Computed values

Crystal, Space group, System, Functional, Remark, Result
1T'-TaTe2, C2/m, -, r2SCAN+D3(BJ), -, DOS within ~0.4 eV of EF 0.375 states/eV per atom
ScNi4Ga, Cmmm, "V_Sc^0, 36-site supercell", DFT-PBEsol, -, DOS within ~0.4 eV of EF 0.797 states/eV per atom
AgZn2MnS4, I-42m, -, AM05, -, DOS within ~0.4 eV of EF 0.294 states/eV per atom; spin polarization P close to the Fermi level 97.53 %; largest atomic spin magnetic moment 3.741 μ_B
BaAu2GaGe, Cmme, "Sn_Ga, substituted fraction x = 1/6", hybrid DFT (HSE06), -, DOS within ~0.4 eV of EF 0.397 states/eV per atom
FeCoAs, P31m, "Ir_Co, substituted fraction x = 1/9", DFT-PBEsol, -, DOS within ~0.4 eV of EF 0.806 states/eV per atom; spin polarization P close to the Fermi level -59.25 %; net μ_spin per cell 19.4 μ_B; largest atomic spin magnetic moment 2.156 μ_B
Ca2HfZrSb4, P2/m, "V_Ca^0 (site 1 of 2), 32-site supercell", DFT (r2SCAN), -, DOS within ~0.4 eV of EF 0.246 states/eV per atom
Ba2MgRuO6, Fm-3m, "Mo substituting for Ru, 1 in 4", DFT-PBEsol, not the ground state, DOS within ~0.4 eV of EF 0.311 states/eV per atom; spin polarization P close to the Fermi level 64.26 %; net μ_spin per cell 5.948 μ_B; largest atomic spin magnetic moment 1.022 μ_B
W5MoIr5Cu, Pm, -, hybrid DFT (HSE06), -, DOS within ~0.4 eV of EF 0.450 states/eV per atom
La2Y3ScTe6, C2/m, -, hybrid DFT (HSE06), -, DOS within ~0.4 eV of EF 0.538 states/eV per atom
ZrTiMoCu, F-43m, "Mn substituting for Ti, 1 in 8", vdW-DF2, -, DOS within ~0.4 eV of EF 0.860 states/eV per atom; spin polarization P close to the Fermi level 3.16 %; net μ_spin per cell 3.881 μ_B; largest atomic spin magnetic moment 3.017 μ_B
W4ZrTiMo2S16, Amm2, -, GFN1-xTB (tight binding), doubtful: it relaxed to a cell whose proportions differ from the given one's by over 8%, "DOS within ~0.4 eV of EF 0.395 states/eV per atom; energy of mixing ΔE_mix (reference states: W2TiMoS8 and W2ZrMoS8, both in space group Pmm2) 1.350 meV/atom"
ZrMoSi, Pnma, -, BLYP, -, DOS within ~0.4 eV of EF 0.489 states/eV per atom